First-principles data

fluorinated wurtzite ZnO(10-10), with 11.9 F per nm², top Zn atom (originally bonded to 4 F and 1 O) carrying 2 N2H4, 1.34 nm² cell by r2SCAN+rVV10 (remark: a state may be metastable; the surface is metastable, as it has a lower form) => Bader charge of the Zn atom 1.41 e, total Bader charge of the ligands 0.34 e, outward displacement of the Zn atom 0.63 Å, length of the Zn atom's shortest bond to the surface 1.95 Å, number of the Zn atom's remaining bonds to the surface 3